Simulation summary

Rb3RhH6 (Fm-3m, no. 225) by TM => theoretical widest gap near the Fermi level 3.149 eV, theoretical gap between filled and empty levels 3.149 eV
URh2Ge2 (100) surface (P4/nmm, no. 129), t_film = 6.2 Å by rVV10 (remark: not the ground state; doubtful: the cell's symmetry or starting geometry may have kept it from a lower structure) => work function 4.27 eV
Co (10-10) surface (P6/mmm, no. 191), t_film = 11.2 Å by HSE06 hybrid DFT => magnetic moment 1.94 μB per atom
MgMnP (P4/nmm), (100) surface, 9.3 Å film by r2SCAN meta-GGA => mean distance to the nearest neighbour 2.455 Å, distance between the film's outermost nuclei 7.719 Å, shortest distance between two atoms 2.350 Å
Nb3Au2 (I4/mmm, no. 139), Ti incorporated on the Nb sublattice (TiNb) (next to 2 Au and 12 Nb), substituted fraction x = 1/15 by PET-OMat-S (machine-learned potential) => substitution energy 0.01 eV
Ta2NbCr5N4 (P4mm, no. 99), neutral vacant Cr site (VCr) (site 3 of 5), supercell of 48 atoms by DFT (PBEsol) (remark: doubtful) => density of states within about 0.4 eV of the Fermi level 0.485 states/eV per atom, spin polarisation near the Fermi level 11.62 %, net spin moment of the cell 9.085 μB, largest spin moment on one atom 2.000 μB
Mg13Mn (010) surface (C2/m, no. 12), t_film = 8.7 Å by r2SCAN meta-GGA (remark: not the ground state) => density of states within about 0.2 eV of the Fermi level 0.454 states/eV per atom, largest spin moment on one atom 4.032 μB
TlGeSbBr6 (P312, no. 149), neutral vacant Br site (VBr), supercell of 27 atoms by GW (G₀W₀@r²SCAN) (remark: doubtful) => theoretical widest gap near the Fermi level 1.822 eV
ScNbCo2Sb2 (Pmn21, no. 31) by PET-OMat-S (machine-learned potential) => lowest optical phonon at the zone centre (negative if imaginary) 96.32 cm⁻¹
ZrS2Br2 (P-1, no. 2) by DFT-LDA (remark: doubtful) => electron effective mass 2.34 electron masses
NaBa3BiO6 (R-3c, no. 167), F incorporated on the O sublattice (FO), substituted fraction x = 1/24 by r²SCAN+D3(BJ)-ATM => net spin moment of the cell 1 μB, largest spin moment on one atom 0.179 μB
Cr3Si-type Mo3Pt by optPBE-vdW => density of states within about 0.4 eV of the Fermi level 0.978 states/eV per atom
α-RuP4 (010) surface, t_film = 7.0 Å by DFT-LDA (remark: doubtful: it includes the strain energy of another functional's geometry) => surface energy 2.19 J/m²
Zr2NiZn3 (10-10) surface (P63/mmc, no. 194), t_film = 4.4 Å by HISS => density of states within about 0.2 eV of the Fermi level 0.758 states/eV per atom
La2Cu4AlSn3 (C222) by r²SCAN+SOC => density of states within about 0.4 eV of the Fermi level 0.374 states/eV per atom
Bi3Sb3S2Te7 (P1), sheet, 1 layer by rVV10 => theoretical band gap 0.86 eV
WHfTe3S (Cm, no. 8) by rev-vdW-DF2 (remark: doubtful: it includes the strain energy of another functional's geometry) => formation energy -0.47 eV per atom
Ag2GeS2Se (100) surface (Cmc21, no. 36), t_film = 11.8 Å by HSE12s => theoretical smallest direct gap 2.163 eV
Be2SnSiP4 (I-4, no. 82), Au incorporated on the Be sublattice (AuBe) (site 1 of 2), substituted fraction x = 1/10 by PBE0 => theoretical widest gap near the Fermi level 1.119 eV, theoretical gap between filled and empty levels 0.000 eV, net spin moment of the cell 1 μB, largest spin moment on one atom 0.126 μB
YScRhPt (110) surface (P4mm, no. 99), t_film = 4.7 Å by r²SCAN+SOC (remark: doubtful) => density of states within about 0.2 eV of the Fermi level 0.688 states/eV per atom
Au5Ni4 (I4/mmm, no. 139) by SevenNet-0 (machine-learned potential) (remark: doubtful: it relaxed to a cell whose proportions differ from the given one's by over 8%) => formation energy 0.11 eV per atom
Sr2CuFeO3S (P4/nmm), (100) surface, 9.6 Å film by r2SCAN meta-GGA => mean distance to the nearest neighbour 2.149 Å, distance between the film's outermost nuclei 8.106 Å, shortest distance between two atoms 1.844 Å
ZrTi2V2N5 (001) surface (I4/mmm, no. 139), t_film = 10.6 Å by TM => work function 3.02 eV
Sr2Ta2O7 (C2/m) by DFT (PBEsol) => formation energy -3.03 eV per atom